Q: What does DFT-PBEsol give for a neutral Au-on-Si antisite defect (Au_Si) in Au1 Si1 V6 (space group Pm-3, No. 200) (supercell of 32 atoms)?
A: The density of electronic states g(E) within roughly 0.4 eV on either side of the Fermi level is 1.201 states/eV per atom, the total magnetization of the cell is 0.000 μ_B and the maximum local spin moment is 0.000 μ_B.

Q: What does DFT (r2SCAN) give for ordered Mg0.25Zn0.75Pd (space group P4/mmm, No. 123)?
A: The density of electronic states g(E) within roughly 0.4 eV on either side of the Fermi level is 0.249 states/eV per atom.

Q: What does DFT (r2SCAN) give for Ga substituting for Al in Fe2ZnAl (space group P4/mmm) (1 in 8)?
A: The density of electronic states g(E) within roughly 0.4 eV on either side of the Fermi level is 0.547 states/eV per atom, the spin polarization near EF is -41.15 %, the total magnetization of the cell is 36.56 μ_B and the maximum local spin moment is 2.463 μ_B.

Q: What does MS-PBEl give for a Si-for-Ga substitution (Si_Ga) (12-fold site) in Ga7 Pt2 Sc1 (space group Fmmm, No. 69) (substitution level 1/21)?
A: The density of electronic states g(E) within roughly 0.4 eV on either side of the Fermi level is 0.273 states/eV per atom.

Task: estimate the DFT (r2SCAN) result for a W-for-Zr substitution (W_Zr) in ordered Hf1.5Zr0.5N (space group P-3m1, No. 164) (substitution level 1/6).
Answer: density of electronic states g(E) within roughly 0.4 eV on either side of the Fermi level 0.571 states/eV per atom

Task: estimate the r2SCAN+SOC result for a neutral La-on-Pd antisite defect (La_Pd) in La1 Pd2 Sc1 (space group P4/mmm, No. 123) (supercell of 32 atoms).
Answer: density of electronic states g(E) within roughly 0.4 eV on either side of the Fermi level 0.832 states/eV per atom

Q: What does HSE12s give for a Pb-for-Al substitution (Pb_Al) (site 1 of 3) in Ag1 Al5 (space group P-3m1, No. 164) (substitution level 1/20)?
A: The density of electronic states g(E) within roughly 0.4 eV on either side of the Fermi level is 0.339 states/eV per atom.

Q: What does DFT (r2SCAN) give for neutral interstitial B (B_i) in Cu8 Sb1 (space group I4/mmm, No. 139) (supercell of 27 atoms)?
A: The density of electronic states g(E) within roughly 0.4 eV on either side of the Fermi level is 0.297 states/eV per atom.

Task: estimate the DFT (LDA) result for a Se-for-S substitution (Se_S) (next to 2 La and 4 Y) in La3 S8 Y5 (space group R-3m, No. 166) (substitution level 1/16).
Answer: density of electronic states g(E) within roughly 0.4 eV on either side of the Fermi level 0.453 states/eV per atom

Task: estimate the WC result for a neutral Pd-on-In antisite defect (Pd_In) (14-fold site) in Ca1 In6 Pd6 (space group C2/m, No. 12) (supercell of 26 atoms).
Answer: density of electronic states g(E) within roughly 0.4 eV on either side of the Fermi level 0.461 states/eV per atom

Q: What does mBEEF give for a Ti-for-W substitution (Ti_W) (site 1 of 2) in Mo2 P7 Ta3 W2 (space group P3m1, No. 156) (substitution level 1/6)?
A: The density of electronic states g(E) within roughly 0.4 eV on either side of the Fermi level is 0.357 states/eV per atom.

Task: estimate the DFT (r2SCAN) result for an Ir-for-W substitution (Ir_W) in Al5 W1 (space group P6_322, No. 182) (substitution level 1/8).
Answer: density of electronic states g(E) within roughly 0.4 eV on either side of the Fermi level 0.214 states/eV per atom